Simulation summary

* YC2 deposited on Si(111): r2SCAN with HSE06 band edges (remark: this method failed its lab check) electron barrier 0.65 eV, hole barrier 0.47 eV
* R-3m Bi(01-12) on I-42d AgAlTe2(101): r2SCAN+rVV10 with HSE06 band edges (remark: this method failed a lab check: a barrier's change between two metals on one substrate) electron barrier 1.49 eV, hole barrier 0.47 eV
* NiSi2 deposited on GaAs(110): r2SCAN with HSE06 band edges (remark: this method failed a lab check: a barrier's change between two contacts on one III–V crystal; this method failed a lab check: a barrier's change between two nitrides or other such compounds on Si or Ge) electron barrier 0.57 eV, hole barrier 0.66 eV
* tetragonal BaNb4O6(100)/rhombohedral NaYS2(10-14) stack: r2SCAN+rVV10 with HSE06 band edges (remark: this method failed a lab check: a barrier's change between two metals on one substrate) electron barrier 1.00 eV, hole barrier 2.18 eV
* amorphous Zr0.7B0.3O1.35N0.34 on 4H-SiC: r2SCAN with hybrid band edges (remark: a learned potential made the glass; this method failed a lab check: barrier for electrons) electron barrier 0.217 eV
* orthorhombic PtSi(101)/hexagonal PrBr3(10-10) stack: r2SCAN+rVV10 with HSE06 band edges (remark: this method failed a lab check: a barrier's change between two metals on one substrate; 4f levels left out) electron barrier 1.21 eV, hole barrier 3.10 eV
* P-31m Ta2N(10-10) on Ima2 Ca2Ga2O5(010): r2SCAN+rVV10 with HSE06 band edges (remark: this method failed a lab check: a barrier's change between two metals on one substrate) electron barrier 0.35 eV, hole barrier 3.65 eV
* trigonal Sb2Te(0001)/trigonal Si3N4(10-10) stack: r2SCAN+rVV10 with HSE06 band edges (remark: this method failed a lab check: a barrier's change between two metals on one substrate) electron barrier 3.67 eV, hole barrier 2.48 eV
* ZrGe2 on β-Ga2O3(100): r2SCAN with HSE06 band edges (remark: this method failed its lab check) electron barrier 0.27 eV, hole barrier 3.91 eV
* cubic VN(100)/cubic AlP(100) stack: r2SCAN+rVV10 with HSE06 band edges (remark: this method failed a lab check: a barrier's change between two metals on one substrate) electron barrier 1.06 eV, hole barrier 1.20 eV
* ScIn3 on 6H-SiC(000-1): r2SCAN with HSE06 band edges (remark: this method failed its lab check) electron barrier 1.13 eV, hole barrier 1.78 eV
* tetragonal zirconia-type HfO2(101) with a TiN(001) overlayer: r2SCAN+rVV10 with HSE06 band edges electron barrier 1.60 eV [expt.: TiN on HfO2: Schottky barrier for electrons = 2.55 eV (film, thick HfO2 on thin SiO2, zero-field extrapolation, internal photoemission)]